Calculated properties

formula  space group  system  method  remark  result
HfZrO4  Pc  Al on Zr's site next to Ta on Hf's site, polar orthorhombic phase, Hf and Zr in alternate (001) planes, charge -1, spin 1/2, about C1 symmetry, nucleus: Hf with 7 O at 2.04 to 2.25 Å, 3.49 Å from the atom with the most spin  HSE06  -  net unpaired spin inside the atomic Voronoi polyhedron 0.003 electrons; atomic d spin population ρd (PAW sphere) 0.002 electrons
monoclinic ZrO2  -  Y–F defect pair (Y(Zr)–F(O)), charge -1, spin 1/2, on the O site with 3 Zr at a mean 2.09 Å, about C1 symmetry, nucleus: Zr with 6 O at 2.09 to 2.30 Å and 1 F at 2.18 Å, with the most spin  DD-PBE0 on HSE06 geometries  -  net unpaired spin inside the atomic Voronoi polyhedron 0.324 electrons
m-HfO2  -  Cu–Ca defect pair (Cu(i)–Ca(Hf)), charge +2, spin 1/2, about C1 symmetry, nucleus: Hf with 7 O at 2.04 to 2.23 Å, 2.1 Å from the atom with the most spin  DD-PBE0 on HSE06 geometries  -  net unpaired spin inside the atomic Voronoi polyhedron -0.006 electrons
diamond (C)  -  Ni at a substitutional site (Ni(C)), charge 0, spin 1, about C3v symmetry, nucleus: C with 3 C at 1.49 to 1.52 Å and 1 Ni at 1.76 Å, 1.76 Å from the atom with the most spin, mean of 3 alike  r2SCAN on HSE06 geometries  -  net unpaired spin inside the atomic Voronoi polyhedron 0.265 electrons
O4 Si1 Zr1  I4_1/amd  vacancy–F defect pair (Vac(O)–F(O)), charge -2, spin 1/2, about Cs symmetry, nucleus: Si with 4 O at 1.63 to 1.67 Å, 2.8 Å from the atom with the most spin  DD-PBE0 on HSE06 geometries  -  net unpaired spin inside the atomic Voronoi polyhedron -0.009 electrons
zinc-blende InP  F-43m  Fe on In's site, charge -1, spin 2, about D2d symmetry, nucleus: In with 4 P at 2.56 Å, 8.34 Å from the atom with the most spin, mean of 4 alike  r2SCAN on HSE06 geometries  -  net unpaired spin inside the atomic Voronoi polyhedron 0.002 electrons
rutile TiO2  P4_2/mnm  Ru replacing Ti (Ru(Ti)), charge +2, spin 1, about C2 symmetry, nucleus: Ti with 6 O at 1.83 to 2.12 Å, 3.04 Å from the atom with the most spin, mean of 2 alike  PBEsol on HSE06 geometries  -  net unpaired spin inside the atomic Voronoi polyhedron 0.014 electrons
diamond cubic Si  Fd-3m  Sb on Si's site next to Se on Si's site, charge 0, spin 1/2, about C3v symmetry, nucleus: Si with 4 Si at 2.34 to 2.36 Å, 5.79 Å from the atom with the most spin, mean of 3 alike  PBEsol on HSE06 geometries  probably depends on the cell's size  net unpaired spin inside the atomic Voronoi polyhedron 0.006 electrons